DFT results

Compound, Space group, System, Theory, Remark, Result
Al2Sc, Fd-3m, missing Sc atom, RPBE + dilute-defect thermodynamics with r2SCAN vibrations, the same calculation in r2SCAN missed its lab check on diffusion in compounds, log₁₀ of the thermal-equilibrium defect concentration per lattice site at 400 °C at exact stoichiometry -13.2; base-10 logarithm of the equilibrium number of defects per lattice site at 400 °C in off-stoichiometric material with 0.2 at.% excess aluminum -8.9; base-10 logarithm of the equilibrium number of defects per lattice site at 400 °C in off-stoichiometric material with 0.2 at.% excess scandium -17.6
an isolated pair of neutral Br and In atoms, -, "lowest electronic state found, spin-unrestricted", scalar-relativistic ωB97M-V, unlike r2SCAN's, net unpaired electron count at an internuclear distance of 0.6 Å 0.00
wurtzite GaN containing 41.7 at.% lutetium relative to total cations, -, "σ = 0, monodomain, single SQS configuration, Ga28Lu20N48", r2SCAN, the same calculation in r2SCAN+rVV10 missed its lab check, "piezoelectric charge constant d33 17.6 pm/V; piezoelectric charge constant d31 -7.2 pm/V; piezoelectric charge constant d15 -3.7 pm/V; effective thin-film piezoelectric constant d33,f, clamped in plane, along c 8.93 pm/V"
"Al0.67Sc0.33N in the flat-layer P6_3/mmc-type hexagonal structure (planarity imposed), with Ca on 2.08% and Hf on 2.08% of cation sites", -, "fully relaxed, single Al30Sc16HfCaN48 SQS", PBEsol, not checked against measurements, "energy difference from the wurtzite phase, E − E_wurtzite 36.5 meV per formula unit"
TiN, Fm-3m, "step along [011] on the (100) surface, one-layer step without reconstruction, taken from a (3 -1 1) vicinal with 4.5 Å terraces, most stable PBEsol edge at the centre of the chemical potential window, lowest coordination at N (CN 3), 0.5 more N per period along the step than bulk and terraces account for", PBEsol, the same calculation in r2SCAN+rVV10 missed its lab check, step energy per repeat unit at the midpoint of the pure-element chemical potential limits 1176 meV; step line energy at the midpoint of the chemical potential range bounded by the pure elements 395.0 meV/Å; step energy per repeat unit under Ti-rich conditions (Δμ_Ti = 0 relative to elemental Ti) 2148 meV; step energy per repeat unit under N-rich conditions (Δμ_N = 0 relative to elemental N) 204 meV
bare Mo(110), -, "reaction Hf(NMe2)4 → C8H23HfN4* + H* (by C-H scission; Hf(NMe2)4 = tetrakis(dimethylamido)hafnium) at a full inhibitor layer of 3-hexyne (bound by hexyne → C6H9* + ½ H2; 3.3 per nm²), less one molecule per cell,, 1.54 nm² cell, gas at 10 Pa", transition-state theory on r2SCAN+rVV10, not checked against measurements; assumes that the H is carried off; with estimated vibrations, "log₁₀ of the net reaction rate per surface site (s⁻¹) at 150 °C, side reactions ignored -1.8; log₁₀ of the net reaction rate per surface site (s⁻¹) at 250 °C, side reactions ignored -2.6; log₁₀ of the net reaction rate per surface site (s⁻¹) at 350 °C, side reactions ignored -3.2"
MoP, P-6m2, "free-standing 0.96 nm diameter [0001] nanowire, 16 atoms/cell, cell formula Mo8P8", PBEsol on rescaled r2SCAN geometries, functionals differ widely on its moments, highest atom-resolved magnetic moment 0.38 μB; minimum local magnetic moment (negative if antiparallel to the largest) -0.36 μB; net total of the atom-resolved magnetic moments (16-atom cell) 0.05 μB
LaRh3, R-3m, DFT-r2SCAN optimised crystal structure, LAK, -, ⟨vF⟩ 3.53 ×10⁵ m/s
an isolated pair of neutral Fe atoms, -, "lowest electronic state found, the interaction energy over the bare nuclei's repulsion", scalar-relativistic r2SCAN, not checked against measurements, screening function φ(1.2 Å) 0.00209; screening function φ(1.3 Å) 0.00127; screening function φ(1.4 Å) 0.000699; screening function φ(1.5 Å) 0.000333; screening function φ(1.6 Å) 0.000122; screening function φ(1.8 Å) -0.000183
wurtzite ZnO, P63mc, "Ga on Zn's site next to Na on Zn's site, charge 0, atom: O with 1 Ga at 1.83 Å, 2 Zn at 1.97 to 1.98 Å and 1 Na at 2.21 Å, 1.8 Å from the defect", PBEsol ΔSCF on r2SCAN geometries, such values missed their lab check, binding-energy shift of the O 1s photoemission peak from its position in the defect-free material 0.09 eV
CNH* on Hf/N-terminated HfN(100), -, -, rev-vdW-DF2, the program warned about an electronic state, minimum adsorbate–surface C–Hf distance 2.18 angstrom; minimum adsorbate–surface N–Hf distance 2.21 angstrom; internal C-N bond length of the adsorbate 1.28 angstrom; internal N-H bond length of the adsorbate 1.03 angstrom
PtPb4, P4/nbm, DFT-r2SCAN optimised crystal structure, HSE06, -, ballistic conductance per unit area across the (001) plane 0.495 ×10¹⁵ S/m²; ballistic conductance per unit area across the (100) plane 0.463 ×10¹⁵ S/m²; ballistic conductance per unit area across the (110) plane 0.466 ×10¹⁵ S/m²; ballistic conductance per unit area across the (101) plane 0.507 ×10¹⁵ S/m²; ballistic conductance per unit area across the (111) plane 0.501 ×10¹⁵ S/m²
clean Si0.5Ge0.5(100)-p(2×2) surface with buckled dimers, -, "recoil ejection of Si from the surface, kick 25° from the outward normal at a random open azimuth to the Si atom, which has 3 Si-Ge bonds to the surface and lies 0.88 Å below the highest atom, 1.22 nm² cell at 0 K", r2SCAN molecular dynamics, not checked against measurements, recoil energy threshold 6.64 eV; threshold recoil energy / frozen-atom removal energy 1.12
asymmetric 48.9° grain boundary (1 -4 0)/(-10 -2 7) (Σ51) in fcc Al, -, -, r2SCAN, not checked against measurements, interfacial energy of the grain boundary 0.68 J m-2
non-crystalline InGaZnO4 formed by cooling at 270 kelvin per picosecond, -, "Zn atom (bonded to 4 O; 3.94 Å from the defect) at an O vacancy (charge 0; the missing O was bonded to 1 In, 2 Ga and 1 Zn; nearest metals In at 1.2 Å, Ga at 1.7 Å, Ga at 2.3 Å, Zn at 2.6 Å and In at 3.6 Å)", r2SCAN, not checked against measurements; a learned potential made the glass; with the core hole its sign may differ, Zn 1s BE shift (initial state only) vs. mean Zn BE of the defect-free film -0.15 eV; initial-state Zn 1s core-level binding energy shift relative to the same atom in the defect-free structure 0.20 eV
additional Cl atom in a-Ta4N5, -, "in one cell, at the highest saddle of the easiest endless path, with nearby atoms Ta 2.36, N 2.38, N 2.43, N 2.52, N 2.52, Ta 2.58, Ta 2.63, Ta 2.99 Å away, without zero-point energy", r2SCAN, not checked against measurements; for H in metallic glasses such barriers are mostly above the measured ones; a learned potential made the glass, activation energy for permeation per atom relative to Cl2 gas 2.87 eV